interstitial H in amorphous In-Ga-Sn-Zn oxide (In:Ga:Sn:Zn = 2:1:1:2), 145-atom model no. 1, E$_F$ = E$_{CBM}$, chemical potential from ½H$_2$ by HSE06 (relaxed in HSE06) (remark: a learned potential made the glass; not checked against measurements) -> formation energy of the most favorable site in the +1 charge state -1.11 eV, E$_{form}$ at the most stable site (q = -1, hydride only for q = -1) 1.24 eV, minimum formation energy across sites in the -1 charge state (O–H configuration with two electrons trapped nearby) 0.57 eV
hydrogen interstitial (H_i) in amorphous Ga-Zn oxide with Ga:Zn = 1:1, 162-atom model no. 7, E$_F$ = E$_{CBM}$, chemical potential from ½H$_2$ by r2SCAN (remark: a learned potential made the glass; not checked against measurements; includes a lasting rearrangement of the glass) -> minimum formation energy across sites in the -1 charge state (O–H configuration with two electrons trapped nearby) 0.61 eV